Simulation summary

We ran r2SCAN+U+rVV10 on FrTi2Br7 (P21/m) and found that its average Bader charge of Fr is 0.88 e, its average Bader charge of Ti is 1.79 e and its average Bader charge of Br is -0.64 e.
We ran r2SCAN+U on monoclinic Sr2W3O10 (C2/m) and found that its average Bader charge of Sr is 1.70 e, its average Bader charge of W is 2.97 e and its average Bader charge of O is -1.23 e.
When monoclinic Y2PtGe (P21/m) is calculated with DFT (r2SCAN), the average Bader charge of Y is 1.73 e, the average Bader charge of Pt is -1.98 e and the average Bader charge of Ge is -1.48 e.
We ran DFT (r2SCAN) on monoclinic LaRh3As2 (C2/m) and found that its average Bader charge of La is 1.60 e, its average Bader charge of Rh is -0.34 e and its average Bader charge of As is -0.29 e.
We ran DFT (r2SCAN) on orthorhombic NbON (Fdd2) and found that its average Bader charge of Nb is 2.67 e, its average Bader charge of O is -1.20 e and its average Bader charge of N is -1.47 e.
We ran r2SCAN+rVV10 on rhombohedral NaInI2 (R3m) and found that its average Bader charge of Na is 0.86 e, its average Bader charge of In is 0.64 e and its average Bader charge of I is -0.75 e.
When trigonal CsPbCrCl6 (P312) is calculated with r2SCAN+U+rVV10, the average Bader charge of Cs is 0.90 e, the average Bader charge of Pb is 1.34 e, the average Bader charge of Cr is 1.68 e and the average Bader charge of Cl is -0.65 e.
We ran DFT (r2SCAN) on monoclinic Zr6C5 (C2/c) and found that its average Bader charge of Zr is 1.76 e and its average Bader charge of C is -2.11 e.